Computed values

At the RPBE ΔSCF on r2SCAN+rVV10 geometries level, a surface Ru atom (bonded to 6 Al and 4 Ru, and to 2 C of the adsorbate; 0.1 Å above the adsorbate-free surface's top heavy atom) beside intact adsorbed acetylacetone (enol) on bare (110) face of RuAl (1.00 nm⁻² coverage) (remark: its lab check passed, but had no case like this) shows a Ru 3d5/2 core-level shift with respect to the substrate line of 0.21 eV.